{"formula": "(100)-oriented Co6Pd surface", "sg": "I4/mmm", "case": "thickness t = 3.8 Å", "xc": "vdW-DF", "remark": "doubtful: it includes the strain energy of another functional's geometry", "specific surface energy [J m⁻²]": 2.2}
{"formula": "(001)-oriented BaCrO4 surface", "sg": "Cmcm", "case": "thickness t = 15.9 Å", "xc": "DFT (PBEsol)", "specific surface energy [J m⁻²]": 0.2}